Relaxed structures from a DFT study of these cases:
- N on Si's site with added H near the interface of SiO2 on Si(001) (model 2)
- N on Si's site near the interface of SiO2 on Si(001) (model 2)

They can include metastable forms and reference structures, such as a clean host or a free molecule. Learned potentials proposed many of the starting structures, and made any amorphous part.

A periodic cell (H6NO84Si166, net moment 1 μB), relaxed in r2SCAN:
257
Lattice="12.1738 0 0 0 12.1738 0 0.0833 -0.0539 29.9199" pbc="T T T"
Si 9.012 6.925 0.142
H 12.093 8.22 0.07
Si 4.103 5.268 0.64
Si 7.001 10.739 0.592
O 7.817 7.912 0.656
Si 0.901 0.411 0.856
O 8.585 5.55 0.887
H 3.509 1.232 1.147
Si 10.028 2.995 1.084
O 3.928 6.822 1.057
Si 11.117 7.744 1.065
Si 4.897 1.759 1.224
Si 12.164 4.073 1.228
O 2.024 11.426 1.152
Si 10.877 11.635 1.275
O 2.988 9.103 1.888
Si 7.307 8.815 1.953
Si 6.129 0.058 2.243
Si 8.715 4.592 2.216
Si 1.114 2.333 2.328
Si 4.732 3.771 2.351
Si 12.028 6.064 2.45
Si 3.546 7.652 2.414
Si 9.9 1.147 2.498
Si 10.965 9.635 2.468
Si 2.498 10.562 2.46
Si 6.729 4.271 3.538
Si 5.579 7.997 3.532
Si 9.018 9.168 3.64
Si 4.335 11.495 3.638
Si 7.918 0.653 3.664
Si 2.956 3.013 3.683
Si 1.784 6.671 3.688
Si 10.256 5.452 3.82
Si 0.619 10.208 3.83
Si 11.627 1.804 3.9
Si 6.124 6.118 4.913
Si 3.671 1.168 4.993
Si 7.301 2.475 5.008
Si 4.936 9.714 5.042
Si 8.487 10.977 5.042
Si 2.383 4.842 5.055
Si 9.637 7.336 5.066
Si 0.043 12.093 5.147
Si 10.954 3.651 5.175
Si 1.223 8.42 5.174
Si 4.285 5.472 6.324
Si 1.893 0.554 6.441
Si 5.485 1.819 6.373
Si 7.854 6.689 6.426
Si 3.101 9.085 6.428
Si 6.705 10.345 6.438
Si 10.338 11.518 6.433
Si 9.101 3.019 6.455
Si 0.611 4.263 6.495
Si 11.508 7.873 6.452
Si 4.884 3.651 7.735
Si 6.095 -0.002 7.771
Si 9.734 1.17 7.794
Si 1.253 2.396 7.79
Si 8.495 4.862 7.792
Si 12.147 6.076 7.842
Si 3.691 7.262 7.77
Si 7.289 8.511 7.803
Si 10.954 9.709 7.818
Si 2.488 10.912 7.812
Si 11.589 1.771 9.137
Si 3.08 3.025 9.139
Si 1.847 6.694 9.143
Si 7.918 0.55 9.155
Si 6.685 4.24 9.158
Si 10.317 5.45 9.178
Si 5.479 7.892 9.173
Si 9.125 9.094 9.164
Si 0.635 10.316 9.169
Si 4.305 11.546 9.169
Si 3.678 1.193 10.524
Si 7.3 2.377 10.488
Si 10.959 3.596 10.483
Si 2.485 4.867 10.487
Si 6.115 6.081 10.537
Si 9.74 7.293 10.54
Si 4.888 9.72 10.547
Si 8.514 10.898 10.545
Si 12.185 12.137 10.547
Si 1.257 8.498 10.55
Si 9.13 2.962 11.831
Si 0.636 4.245 11.786
Si 1.867 0.547 11.904
Si 5.508 1.775 11.896
Si 4.299 5.47 11.899
Si 7.93 6.71 11.922
Si 11.574 7.903 11.892
Si 3.084 9.109 11.933
Si 6.707 10.279 11.939
Si 10.336 11.518 11.906
Si 1.267 2.449 13.145
Si 8.581 4.817 13.141
Si 4.976 3.643 13.232
Si 0.055 6.047 13.172
Si 9.664 1.16 13.259
Si 3.761 7.299 13.302
Si 10.969 9.715 13.303
Si 2.417 10.883 13.346
Si 6.039 12.092 13.276
Si 7.335 8.503 13.384
Si 11.604 1.779 14.437
Si 3.122 3.006 14.502
Si 10.404 5.378 14.483
Si 1.861 6.714 14.52
Si 6.821 4.302 14.586
Si 7.785 0.577 14.68
Si 9.188 9.161 14.743
Si 0.568 10.292 14.749
Si 4.268 11.409 14.71
Si 5.543 7.845 14.829
Si 3.497 1.117 15.838
Si 11.016 3.531 15.833
Si 2.625 4.907 15.776
Si 12.082 0.07 15.946
Si 9.665 7.123 15.863
Si 7.321 2.529 15.995
Si 6.66 6.121 16.111
Si 1.123 8.371 16.062
Si 8.475 11.011 16.139
Si 4.84 9.612 16.227
O 8.186 6.644 16.446
Si 0.742 4.276 16.966
O 6.085 2.646 17.098
Si 10.09 0.251 17.182
Si 9.349 2.516 17.183
Si 1.71 0.682 17.291
Si 11.612 7.11 17.251
Si 3.087 8.412 17.392
Si 3.647 6.13 17.503
Si 4.666 2.025 17.581
O 6.265 5.567 17.648
O 0.111 5.664 17.574
Si 6.701 10.291 17.566
H 2.175 11.672 18.071
O 3.551 3.052 18.256
Si 1.9 2.815 18.39
N 5.083 5.843 18.455
O 10.977 10.051 18.635
O 9.047 3.062 18.709
O 5.021 0.977 18.752
O 11.316 7.518 18.79
O 2.879 8.821 18.983
Si 5.886 11.842 19.121
Si 10.789 11.564 19.202
O 8.964 8.482 19.387
Si 10.546 8.737 19.468
Si 7.415 8.967 19.467
O 6.502 7.678 19.782
O 1.457 3.122 19.938
O 4.83 10.93 19.95
O 12.207 12.022 19.863
O 7.123 0.186 20.029
Si 5.493 6.458 20.053
Si 9.397 3.053 20.284
O 9.628 11.477 20.349
O 11.013 3.115 20.369
Si 2.954 8.231 20.499
O 4.05 7.014 20.601
H 7.299 9.836 20.657
O 11.151 8.903 20.95
O 2.519 11.964 20.868
Si 8.423 0.196 20.983
O 8.582 4.253 21.006
O 1.484 7.784 20.987
O 8.952 1.715 21.062
Si 0.295 2.959 21.061
Si 0.945 0.037 21.201
O 6.242 5.482 21.156
Si 3.795 10.989 21.182
O 3.348 9.464 21.466
O 0.594 1.52 21.743
Si 0.065 7.999 21.74
O 11.588 6.528 21.826
Si 7.329 4.574 21.999
O 0.33 4.057 22.229
O 0.574 11.163 22.344
H 8.094 11.882 22.321
O 6.59 3.213 22.523
O 4.637 11.479 22.458
Si 11.913 5.391 22.911
O 0.193 8.748 23.179
O 7.991 5.201 23.374
Si 12.18 10.31 23.574
O 4.878 1.552 23.688
O 10.592 5.212 23.791
O 0.903 5.976 23.847
O 10.632 10.752 23.789
Si 4.573 -0.011 23.907
Si 6.046 2.623 23.942
Si 9.188 4.808 24.432
O 3.088 11.943 24.502
O 9.34 3.207 24.652
O 7.193 1.857 24.811
O 5.42 3.84 24.787
O 8.134 10.613 24.822
O 3.11 5.231 24.9
O 5.455 6.434 24.889
O 0.868 10.609 24.922
O 5.658 11.52 24.907
O 6.162 8.949 25.008
Si 9.651 11.113 25.027
O 9.553 0.562 25.175
Si 1.549 5.465 25.215
Si 8.705 1.931 25.401
Si 4.635 5.114 25.352
Si 6.674 10.409 25.467
O 0.858 4.038 25.622
Si 2.301 11.025 25.563
O 8.999 5.544 25.877
Si 5.886 7.63 25.884
O 3.173 9.723 25.965
O 10.264 10.238 26.239
O 1.31 6.652 26.291
O 2.841 2.523 26.416
Si 1.316 2.95 26.742
O 7.213 7.257 26.726
O 0.38 1.602 26.856
O 4.695 7.878 26.949
O 8.711 2.227 26.992
O 4.655 5.074 26.972
O 2.097 11.82 26.954
H 3.54 2.542 27.079
O 6.701 10.468 27.102
Si 8.153 6.028 27.18
Si 3.629 9.01 27.356
O 11.956 8.527 27.509
O 7.22 4.775 27.646
Si 11.074 9.907 27.585
Si 0.829 0.28 27.718
Si 1.03 7.46 27.663
O 11.949 11.242 27.89
O 5.355 2.871 28.029
Si 5.685 4.468 28.045
O 1.182 3.718 28.142
O 2.337 8.344 28.063
O 5.485 0.262 28.292
O 9.044 6.556 28.446
O 4.383 10.043 28.362
Si 5.808 10.837 28.432
O 9.221 0.161 28.505
Si 8.826 1.734 28.515
O 0.82 6.285 28.781
O 9.946 9.8 28.77
Si 5.819 1.668 29.031
O 1.203 0.789 29.212
O 7.409 1.862 29.276
Si 1.264 4.796 29.319
O 9.839 2.646 29.388
O 5.412 5.119 29.493
Si 9.345 11.108 29.599
O 2.821 4.781 29.805

A periodic cell (H6NO84Si166, charge -1), relaxed in r2SCAN:
257
Lattice="12.1738 0 0 0 12.1738 0 0.0833 -0.0539 29.9199" pbc="T T T"
H 12.089 8.221 0.065
Si 9.019 6.939 0.157
Si 4.099 5.269 0.647
Si 7.002 10.748 0.586
O 7.817 7.921 0.661
Si 0.904 0.419 0.848
O 8.586 5.559 0.889
H 3.508 1.241 1.133
Si 10.031 3.005 1.093
O 3.903 6.823 1.054
Si 11.12 7.755 1.072
O 2.024 11.434 1.149
Si 4.895 1.768 1.224
Si 12.166 4.087 1.232
Si 10.879 11.645 1.273
O 2.981 9.11 1.883
Si 7.302 8.827 1.955
Si 6.125 0.065 2.24
Si 8.712 4.601 2.22
Si 1.112 2.341 2.323
Si 4.727 3.776 2.358
Si 3.537 7.659 2.413
Si 9.898 1.153 2.498
Si 12.028 6.075 2.454
Si 10.965 9.648 2.469
Si 2.496 10.569 2.46
Si 6.724 4.282 3.538
Si 5.572 8.005 3.528
Si 9.015 9.184 3.637
Si 4.333 11.501 3.637
Si 7.912 0.665 3.661
Si 2.949 3.019 3.685
Si 1.781 6.68 3.692
Si 10.251 5.465 3.818
Si 0.618 10.219 3.83
Si 11.624 1.814 3.896
Si 6.117 6.13 4.913
Si 3.665 1.174 4.992
Si 7.294 2.487 5.006
Si 4.93 9.72 5.042
Si 8.48 10.991 5.04
Si 2.377 4.85 5.056
Si 9.629 7.349 5.06
Si 0.038 12.104 5.143
Si 10.949 3.663 5.169
Si 1.216 8.429 5.173
Si 4.277 5.484 6.324
Si 1.886 0.563 6.439
Si 5.476 1.833 6.37
Si 9.095 3.038 6.448
Si 7.848 6.706 6.422
Si 11.499 7.884 6.445
Si 3.092 9.093 6.426
Si 6.701 10.354 6.437
Si 10.331 11.535 6.426
Si 0.602 4.274 6.493
Si 4.872 3.664 7.735
Si 6.085 0.01 7.762
Si 9.732 1.193 7.783
Si 1.244 2.405 7.786
Si 8.489 4.881 7.787
Si 12.137 6.088 7.836
Si 3.68 7.273 7.773
Si 7.286 8.523 7.808
Si 10.941 9.721 7.804
Si 2.472 10.918 7.806
Si 7.914 0.574 9.132
Si 11.582 1.785 9.138
Si 3.062 3.042 9.139
Si 6.676 4.263 9.148
Si 1.831 6.707 9.142
Si 10.31 5.464 9.176
Si 5.469 7.907 9.173
Si 9.129 9.105 9.166
Si 0.61 10.325 9.159
Si 4.29 11.555 9.153
Si 3.657 1.196 10.505
Si 7.292 2.398 10.465
Si 10.959 3.614 10.484
Si 2.46 4.882 10.492
Si 6.101 6.096 10.537
Si 9.75 7.303 10.549
Si 1.232 8.515 10.543
Si 4.872 9.74 10.54
Si 8.513 10.93 10.518
Si 12.163 12.14 10.543
Si 9.124 2.972 11.811
Si 0.618 4.271 11.816
Si 1.845 0.55 11.888
Si 5.49 1.796 11.853
Si 4.273 5.494 11.893
Si 7.925 6.735 11.91
Si 11.584 7.896 11.926
Si 3.052 9.134 11.913
Si 6.708 10.328 11.899
Si 10.315 11.525 11.915
Si 1.248 2.442 13.129
Si 8.584 4.829 13.111
Si 4.922 3.634 13.193
Si 6.032 12.136 13.24
Si 9.642 1.179 13.264
Si 0.09 6.064 13.258
Si 3.719 7.335 13.278
Si 7.323 8.564 13.332
Si 10.943 9.712 13.314
Si 2.398 10.902 13.341
Si 11.588 1.793 14.432
Si 3.072 3.028 14.493
Si 6.785 4.315 14.489
Si 10.375 5.394 14.505
Si 1.929 6.701 14.637
Si 7.755 0.606 14.684
Si 5.519 7.936 14.713
Si 0.546 10.289 14.745
Si 4.274 11.453 14.667
Si 9.151 9.149 14.754
Si 3.502 1.143 15.811
Si 11.074 3.561 15.842
Si 12.062 0.074 15.933
Si 2.844 4.899 15.88
Si 6.498 6.145 15.943
Si 9.534 7.085 15.914
Si 7.305 2.598 15.967
Si 1.1 8.403 16.105
Si 8.457 11.024 16.136
Si 4.803 9.682 16.179
O 8.03 6.602 16.483
Si 0.845 4.332 16.954
O 6.049 2.777 17.055
Si 10.071 0.271 17.183
Si 9.354 2.563 17.169
Si 11.561 7.115 17.243
Si 1.708 0.682 17.256
Si 4.641 5.761 17.396
O 0.147 5.702 17.543
N 3.746 7.11 17.505
Si 3.068 8.581 17.465
Si 6.685 10.251 17.535
Si 4.687 2.033 17.568
H 2.167 11.675 18.044
O 3.543 2.964 18.32
Si 1.884 2.792 18.391
O 10.88 10.025 18.64
O 5.191 0.998 18.692
O 9.021 3.131 18.688
O 11.229 7.483 18.791
O 5.102 5.288 18.942
O 2.756 9.009 19.04
Si 5.906 11.792 19.107
Si 10.764 11.548 19.197
Si 7.305 8.815 19.397
O 6.478 7.428 19.495
O 8.895 8.467 19.472
Si 10.48 8.708 19.484
O 12.21 11.972 19.825
O 1.401 3.066 19.938
O 4.752 10.974 19.9
O 7.113 0.028 20.106
Si 5.443 6.35 20.128
Si 9.335 3.094 20.27
O 10.949 3.142 20.393
O 9.663 11.512 20.403
Si 2.951 8.31 20.499
O 4.095 7.146 20.632
H 7.006 9.583 20.628
O 11.137 8.876 20.947
O 2.495 12.035 20.879
Si 8.426 0.196 21.012
O 8.852 1.748 21.006
O 8.53 4.291 21.016
O 1.5 7.791 21.01
Si 0.238 2.938 21.057
Si 0.908 0.028 21.18
Si 3.764 11.044 21.165
O 6.223 5.588 21.377
O 3.311 9.535 21.51
O 0.48 1.486 21.737
Si 0.069 7.987 21.729
O 11.604 6.508 21.827
Si 7.329 4.611 22.075
O 0.322 4.027 22.235
O 0.57 11.132 22.318
O 4.645 11.562 22.412
H 8.157 11.938 22.383
O 6.608 3.233 22.584
Si 11.942 5.377 22.912
O 0.172 8.727 23.181
O 8.042 5.2 23.44
Si 12.183 10.293 23.557
O 4.884 1.577 23.745
O 10.647 5.216 23.839
O 0.957 5.952 23.827
O 10.643 10.755 23.791
Si 4.578 0.006 23.887
Si 6.07 2.628 23.991
Si 9.245 4.8 24.474
O 3.097 11.937 24.484
O 9.39 3.195 24.676
O 7.226 1.847 24.836
O 8.147 10.626 24.822
O 5.463 3.836 24.866
O 3.139 5.215 24.927
O 5.473 6.435 24.902
O 0.881 10.594 24.903
O 5.662 11.507 24.871
O 6.193 8.946 25
Si 9.668 11.11 25.03
O 9.585 0.556 25.206
Si 1.574 5.455 25.21
Si 8.738 1.926 25.421
Si 4.662 5.119 25.385
Si 6.683 10.416 25.451
Si 2.311 11.015 25.541
O 0.882 4.03 25.622
O 9.056 5.524 25.926
Si 5.918 7.635 25.884
O 3.192 9.719 25.947
O 10.271 10.219 26.238
O 1.315 6.646 26.282
O 2.855 2.512 26.466
O 7.251 7.256 26.716
O 0.393 1.596 26.847
Si 1.324 2.948 26.753
O 2.101 11.804 26.936
O 8.73 2.237 27.008
O 4.672 5.107 27.007
O 4.736 7.899 26.956
H 3.558 2.592 27.119
O 6.698 10.485 27.088
Si 8.184 6.032 27.199
Si 3.649 9.018 27.343
O 11.972 8.526 27.51
Si 11.083 9.902 27.585
Si 0.842 0.272 27.706
O 7.24 4.791 27.674
Si 1.048 7.459 27.654
O 11.955 11.24 27.882
O 5.371 2.891 28.041
O 2.358 8.34 28.043
O 1.155 3.719 28.147
Si 5.704 4.488 28.07
O 5.493 0.28 28.286
O 4.384 10.063 28.352
Si 5.812 10.853 28.421
O 9.228 0.164 28.507
Si 8.837 1.737 28.527
O 9.065 6.576 28.462
O 0.841 6.292 28.779
O 9.956 9.801 28.77
Si 5.828 1.68 29.036
O 1.216 0.783 29.2
O 7.418 1.866 29.285
Si 1.269 4.799 29.32
O 9.85 2.65 29.397
O 5.428 5.129 29.521
Si 9.351 11.109 29.6
O 2.834 4.768 29.786

A periodic cell (H6NO84Si166, charge +1), relaxed in r2SCAN:
257
Lattice="12.1738 0 0 0 12.1738 0 0.0833 -0.0539 29.9199" pbc="T T T"
Si 9.003 6.923 0.137
H 12.09 8.219 0.074
Si 4.101 5.269 0.637
Si 6.996 10.739 0.592
O 7.811 7.911 0.656
Si 0.893 0.409 0.86
O 8.58 5.55 0.89
Si 10.021 2.992 1.081
O 3.936 6.824 1.06
Si 11.108 7.74 1.062
H 3.501 1.23 1.154
Si 4.889 1.757 1.222
Si 12.157 4.067 1.224
O 2.017 11.425 1.154
Si 10.87 11.632 1.277
O 2.983 9.101 1.892
Si 7.302 8.813 1.952
Si 6.124 0.058 2.242
Si 8.71 4.589 2.214
Si 1.107 2.33 2.33
Si 4.728 3.77 2.349
Si 12.02 6.058 2.447
Si 3.543 7.65 2.414
Si 9.895 1.145 2.499
Si 10.96 9.631 2.467
Si 2.493 10.56 2.46
Si 6.723 4.267 3.536
Si 5.575 7.994 3.533
Si 9.014 9.164 3.639
Si 4.332 11.493 3.636
Si 7.913 0.65 3.663
Si 2.952 3.011 3.681
Si 1.778 6.666 3.685
Si 10.25 5.446 3.821
Si 0.613 10.204 3.83
Si 11.621 1.801 3.901
Si 6.12 6.114 4.912
Si 3.668 1.165 4.99
Si 7.296 2.472 5.007
Si 4.932 9.712 5.04
Si 8.483 10.973 5.04
Si 2.377 4.839 5.055
Si 9.632 7.332 5.064
Si 0.038 12.088 5.147
Si 10.948 3.645 5.178
Si 1.218 8.415 5.172
Si 4.281 5.468 6.322
Si 1.891 0.55 6.438
Si 5.482 1.815 6.371
Si 7.85 6.684 6.424
Si 3.097 9.081 6.425
Si 6.702 10.341 6.436
Si 10.332 11.512 6.433
Si 9.094 3.011 6.459
Si 0.605 4.26 6.497
Si 11.502 7.87 6.451
Si 4.881 3.648 7.733
Si 6.094 -0.006 7.768
Si 9.727 1.159 7.799
Si 1.25 2.391 7.787
Si 8.491 4.858 7.791
Si 12.14 6.074 7.842
Si 3.687 7.259 7.768
Si 7.285 8.507 7.801
Si 10.948 9.704 7.819
Si 2.486 10.907 7.809
Si 11.587 1.763 9.133
Si 3.077 3.021 9.136
Si 1.843 6.692 9.139
Si 7.91 0.535 9.164
Si 6.683 4.233 9.155
Si 10.309 5.447 9.18
Si 5.475 7.886 9.171
Si 9.117 9.089 9.166
Si 0.631 10.313 9.166
Si 4.305 11.543 9.165
Si 3.678 1.188 10.518
Si 7.3 2.372 10.486
Si 10.96 3.59 10.475
Si 2.481 4.866 10.48
Si 6.114 6.074 10.533
Si 9.734 7.292 10.544
Si 1.252 8.496 10.547
Si 4.888 9.716 10.543
Si 12.182 12.13 10.547
Si 8.505 10.88 10.563
Si 9.139 2.947 11.823
Si 0.635 4.242 11.78
Si 1.868 0.544 11.897
Si 5.507 1.768 11.89
Si 4.297 5.466 11.891
Si 7.923 6.696 11.932
Si 11.569 7.906 11.891
Si 3.08 9.12 11.923
Si 10.334 11.51 11.91
Si 6.688 10.255 11.966
Si 1.269 2.447 13.134
Si 8.599 4.801 13.133
Si 4.969 3.638 13.222
Si 0.041 6.043 13.16
Si 9.677 1.157 13.261
Si 3.745 7.301 13.28
Si 10.954 9.707 13.309
Si 2.412 10.885 13.345
Si 6.042 12.092 13.28
Si 7.326 8.464 13.423
Si 11.621 1.779 14.437
Si 3.121 2.998 14.498
Si 10.407 5.38 14.49
Si 1.843 6.732 14.493
Si 6.836 4.264 14.559
Si 7.802 0.566 14.673
Si 0.556 10.308 14.745
Si 4.263 11.424 14.706
Si 9.178 9.151 14.772
Si 5.475 7.808 14.894
Si 2.668 4.943 15.736
Si 11.072 3.548 15.827
Si 3.507 1.127 15.854
Si 9.671 7.111 15.888
Si 12.097 0.082 15.959
Si 7.36 2.51 15.991
Si 1.107 8.385 16.044
Si 6.707 6.034 16.114
Si 4.847 9.655 16.249
Si 8.484 11.018 16.153
O 8.189 6.625 16.49
Si 0.796 4.309 16.987
O 6.141 2.587 17.109
Si 10.107 0.256 17.19
Si 9.397 2.53 17.182
Si 3.919 6.308 17.208
Si 1.727 0.692 17.312
Si 11.622 7.114 17.271
Si 3.052 8.513 17.384
Si 4.697 2.024 17.589
O 6.233 5.387 17.611
O 0.169 5.689 17.603
Si 6.717 10.313 17.595
H 2.191 11.682 18.093
O 3.597 3.084 18.246
Si 1.95 2.829 18.402
N 5.139 5.948 18.382
O 10.991 10.056 18.633
O 9.068 3.08 18.696
O 5.007 0.981 18.776
O 11.322 7.524 18.803
O 2.807 8.789 18.982
Si 10.796 11.567 19.211
Si 5.887 11.856 19.151
O 8.98 8.498 19.404
Si 10.564 8.752 19.483
Si 7.439 8.999 19.503
O 6.523 7.712 19.827
O 1.486 3.166 19.933
O 12.208 12.032 19.873
Si 5.519 6.483 20.044
O 4.831 10.923 19.954
O 7.118 0.205 20.059
Si 9.422 3.064 20.274
O 11.039 3.135 20.344
O 9.618 11.468 20.338
O 4.048 7.008 20.528
Si 2.939 8.218 20.505
H 7.327 9.869 20.69
O 2.52 11.948 20.869
Si 8.437 0.207 20.993
O 8.992 1.716 21.04
O 8.588 4.252 20.992
O 1.489 7.754 21.019
O 11.181 8.927 20.954
Si 0.317 2.986 21.054
O 6.242 5.46 21.103
Si 0.95 0.048 21.211
Si 3.797 10.981 21.193
O 3.357 9.448 21.455
O 0.625 1.546 21.724
O 11.563 6.549 21.842
Si 0.067 8.006 21.766
Si 7.33 4.562 21.983
O 0.337 4.084 22.217
H 8.122 11.904 22.337
O 0.566 11.191 22.362
O 6.585 3.206 22.501
O 4.636 11.458 22.468
Si 11.9 5.402 22.918
O 0.204 8.769 23.192
O 7.978 5.201 23.354
Si 12.175 10.329 23.591
O 4.872 1.546 23.666
O 10.574 5.197 23.779
O 10.623 10.757 23.793
Si 4.57 -0.014 23.914
Si 6.034 2.622 23.927
O 0.881 5.992 23.857
Si 9.169 4.808 24.427
O 3.085 11.942 24.505
O 9.316 3.208 24.649
O 7.176 1.859 24.803
O 5.403 3.845 24.756
O 8.126 10.604 24.823
O 3.096 5.235 24.887
O 5.442 6.436 24.883
O 0.859 10.63 24.938
O 5.658 11.526 24.913
O 6.143 8.951 25.008
Si 9.64 11.114 25.032
O 9.534 0.563 25.172
Si 1.538 5.472 25.219
Si 4.621 5.114 25.341
Si 8.686 1.931 25.402
Si 6.667 10.406 25.472
O 0.841 4.046 25.62
Si 2.297 11.036 25.578
O 8.98 5.552 25.864
Si 5.869 7.63 25.883
O 3.159 9.729 25.977
O 10.259 10.244 26.243
O 1.31 6.656 26.298
O 2.829 2.529 26.382
Si 1.308 2.953 26.734
O 7.197 7.259 26.725
O 0.37 1.608 26.861
O 4.676 7.872 26.947
O 8.691 2.225 26.992
H 3.527 2.514 27.046
O 4.644 5.063 26.959
O 2.099 11.838 26.963
O 6.696 10.463 27.106
Si 8.138 6.029 27.175
Si 3.618 9.007 27.364
O 11.948 8.528 27.51
O 7.209 4.772 27.636
Si 11.07 9.909 27.588
Si 0.821 0.287 27.724
Si 1.022 7.461 27.67
O 11.949 11.241 27.892
O 5.349 2.863 28.022
Si 5.673 4.462 28.035
O 1.199 3.719 28.136
O 2.326 8.344 28.075
O 5.475 0.256 28.294
O 9.03 6.553 28.442
O 4.38 10.035 28.37
Si 5.801 10.832 28.434
O 9.216 0.16 28.505
Si 8.815 1.732 28.514
O 0.806 6.282 28.782
O 9.943 9.8 28.773
Si 5.81 1.664 29.027
O 1.192 0.795 29.219
O 7.399 1.853 29.28
Si 1.26 4.795 29.316
O 9.829 2.644 29.387
O 5.401 5.114 29.483
Si 9.339 11.108 29.598
O 2.81 4.789 29.819
